DFT results

Q: What does r2SCAN+rVV10 with HSE06 band edges give for I4/mmm In (001)/P-4m2 CdZnTe2 (100) [zincblende (110)] (remark: this method failed a lab check: a barrier's change between two metals on one substrate)?
A: The electron barrier is 0.793 eV and the hole barrier is 0.737 eV.

Task: estimate the r2SCAN result for SnMgCs2 (space group Cmcm, orthorhombic).
Answer: density 3.53 g/cm³, energy above competing phases -27 meV/atom and cohesive energy 1.83 eV/atom

Q: What does r2SCAN+rVV10 with HSE06 band edges give for F-43m CdSe (110)/F-43m AlP (110)?
A: The valence offset (film less substrate) is 0.113 eV and the conduction offset (film less substrate) is -0.762 eV.

Task: estimate the r2SCAN+rVV10 with HSE06 band edges result for Pnma TcP3 (100)/P4/nmm SnO (001).
Answer: valence offset (film less substrate) -0.277 eV and conduction offset (film less substrate) 0.431 eV

Task: estimate the r2SCAN+rVV10 with HSE06 band edges result for Fm-3m CoO (100)/F-43m ScNiSb (100).
Answer: valence offset (film less substrate) -1.51 eV and conduction offset (film less substrate) 1.75 eV

Task: estimate the HSE06 + spin-orbit coupling result for the Ge/In0.125Al0.875P0.8125Sb0.1875 interface grown on GaAs(110).
Answer: hole barrier from the first layer into the second 1.10 eV, theoretical first layer's gap 0.711 eV and theoretical second layer's gap 1.74 eV

Task: estimate the r2SCAN+rVV10 with HSE06 band edges result for Pnma ScAlO3(100) on Ia-3 In2O3(110).
Answer: valence offset (film less substrate) -0.260 eV and conduction offset (film less substrate) 3.67 eV

Q: What does r2SCAN+rVV10 with HSE06 band edges give for Fm-3m MgO (100)/P-4m2 InGaSb2 (001) [zincblende (100)]?
A: The valence offset (film less substrate) is -3.10 eV and the conduction offset (film less substrate) is 3.48 eV.

Task: estimate the r2SCAN+rVV10 result for R-3m PtCoO2 (01-12)/Pbam PbZrO3 (001) (remark: this method failed a lab check: work of separation).
Answer: work of separation 1.98 J/m²

Q: What does r2SCAN+rVV10 give for Fm-3m KBr (100)/Pnma GeS (100)?
A: The work of separation is 0.290 J/m², the shortest distance across is 3.28 Å and the interface dipole is -0.460 eV.

Task: estimate the r2SCAN+rVV10 result for Im-3m Ta(110) on C2/c SrGeO3(11-1) (remark: this method failed a lab check: work of separation).
Answer: work of separation 2.05 J/m²

Task: estimate the r2SCAN+rVV10 result for Pm-3m HoHg(110) on Imm2 Cu2SnTe3(010).
Answer: work of separation 1.45 J/m², shortest distance across 2.80 Å and contact potential -0.741 eV

Q: What does PBEsol give for SnSc2 (space group Pnma, orthorhombic) (partner: Mg(0001), face: (2 1 0))?
A: The work of adhesion to Mg(0001) by PBEsol is 1.54 J/m², the wetting ratio with Mg(0001) by PBEsol is 1.226 and the energy of the interface with Mg(0001) by PBEsol is 0.32 J/m².

Task: estimate the r2SCAN+rVV10 result for P21/m HfTe3(001) on Pbca ZnSb(001) (remark: this method failed a lab check: work of separation).
Answer: work of separation 0.377 J/m²

Q: What does r2SCAN+rVV10 give for Pm-3m PrHg (100)/P-4m2 InGaAs2 (001) [zincblende (100)]?
A: The shortest distance across is 2.78 Å and the interface dipole is -0.801 eV.

Q: What does r2SCAN+rVV10 give for Pna21 BiInO3 (010)/F-43m ZnTe (110)?
A: The work of separation is 1.00 J/m², the shortest distance across is 1.94 Å and the interface dipole is -0.292 eV.